DFT results

1. B4 zinc monoxide, substitutional As on the Zn site, total spin moment of 1 μB in the +2 charge state and 0 μB in the +1 charge state: r2SCAN (remark: one charge is never the lowest (negative U); one vibration describes it poorly; such values missed their lab check) effective phonon energy at charge +2, +2/+1 configuration coordinate 36 meV, effective phonon energy at charge +1, +2/+1 configuration coordinate 25 meV
2. diamond-cubic germanium, Ga–In defect pair (Ga(Ge)–In(Ge)), total spin moment of 1 μB in the -1 charge state and 0 μB in the -2 charge state: DD-r2SCAN (remark: the pair isn't bound at some charges; such values missed their lab check) effective phonon energy at charge -1, -1/-2 configuration coordinate 15 meV, lattice relaxation energy in charge state -2, starting from the relaxed structure of charge state -1 0.14 eV, HR factor, q = -2, starting at the q = -1 geometry 7.9, effective phonon energy at charge -2, -1/-2 configuration coordinate 18 meV, emission FWHM at 0 K for electron capture in charge state -1 0.12 eV
3. m-zirconium(IV) oxide, substitutional Zn on the Zr site, total spin moment of 0 μB in the 0 charge state and 1 μB in the -1 charge state: DD-r2SCAN (remark: one charge is never the lowest (negative U); one vibration describes it poorly; such values missed their lab check) effective phonon energy at charge 0, 0/-1 configuration coordinate 84 meV, HR factor, q = -1, starting at the q = 0 geometry 140, effective phonon energy at charge -1, 0/-1 configuration coordinate 29 meV
4. diamond cubic Si (space group Fd-3m), Bi on Si's site next to Te on Si's site, net spin 1 μB at charge +2 and 0 μB at charge +1: r2SCAN (remark: one charge is never the lowest (negative U); it has rearranged away from the named sites; the pair isn't bound at some charges; one charge would lose its carrier to a band; such values missed their lab check) effective phonon energy at charge +2, +2/+1 configuration coordinate 6 meV, lattice relaxation energy in charge state +1, starting from the relaxed structure of charge state +2 0.38 eV, HR factor, q = +1, starting at the q = +2 geometry 42, effective phonon energy at charge +1, +2/+1 configuration coordinate 9 meV, emission FWHM at 0 K for electron capture in charge state +2 0.07 eV